Calculated properties

| crystal | symmetry | case | functional | remark | result |
|---|---|---|---|---|---|
| Zr2Ir | I4/mcm | +1.5% shear strain between [100] and [001] | r2SCAN+SOC | - | D(E) averaged from about 0.2 eV below to about 0.2 eV above E_F 1.017 states/eV per atom; strain-induced change in total energy 0.610 meV/atom; shearing stress (τ) 0.625 GPa |
| LiZrRuAs | F-43m, No. 216 | - | GGA-PBEsol | - | effective mass of electrons 0.37 mₑ |
| Al7PSb6 | I-4m2, No. 119 | - | r2SCAN+SOC | - | atomic volume 28.0 A^3/atom |
| HfB | Cmcm, No. 63 | - | HSE06 | - | D(E) averaged from about 0.2 eV below to about 0.2 eV above E_F 0.322 states/eV per atom; average Fermi velocity 6.613 10⁵ m/s |
| IrRuPt2O8 | Immm | - | HSE06 | doubtful: the cells may be in different spin or electronic states, so their differences needn't come from the stated change | theoretical band gap 0.92 eV |
| Sc4Cu4O4SSe3 | P4mm, No. 99 | - | GGA-PBEsol | - | G_H 36.44 GPa; E_VRH 97.80 GPa; C11 197.5 GPa; C12 76.41 GPa; C13 64.12 GPa |
| BiAlSb2S6 | R3m, No. 160 | - | MS1 | doubtful: it includes the strain energy of another functional's geometry | formation energy per atom -0.37 eV per atom |
| KTlSe3 | Cmc21, No. 36 | - | r²SCAN | - | formation energy per atom -0.63 eV per atom |